Computed values

single C-for-Co substitution 3.0 Å under the mixed Co–Si termination of CoSi(100), C relaxes off the site by BEEF-vdW on rescaled rev-vdW-DF2 geometries (remark: the same calculation in rev-vdW-DF2 missed its lab check on pure metals; metastable, as the impurity lies lower away from the site; reference state: run without spin, though it may be magnetic) → segregation energy (from the like site 4.3 Å deep, negative if this site is favored) -0.95 eV
gaseous AlH(SiH3), name: hydrido(silyl)aluminium by PBE0-D3(BJ)//ωB97X-D3(BJ) (remark: not checked against measurements) → vertical ionization energy 7.51 eV, adiabatic ionization energy 6.71 eV, vertical electron affinity 0.91 eV, adiabatic electron affinity 1.42 eV, anion vertical detachment energy 1.79 eV
V_Ga + 2H complex near the amorphous HfO2/amorphous InGa3Zn2O8 interface, 3.0 Å into the amorphous InGa3Zn2O8 from interface 1 by r²SCAN (remark: one site in one model; includes a wider rearrangement of the stack; the passivant doesn't stay bonded at the defect; an unsure charge correction; not checked against measurements) → binding energy (positive if bound) relative to 2 free H atoms (Fermi level at mid-gap of amorphous InGa3Zn2O8) 8.28 eV
α-AlF3(01-12) + 1 AlF3, reaction Al* + F* + SiBr4(g) → AlBr* + SiFBr3(g) at the added Al atom (originally bonded to 5 F), 1.92 nm² cell by r2SCAN+rVV10 (remark: not checked against measurements) → reaction energy of the ligand's uptake -0.19 eV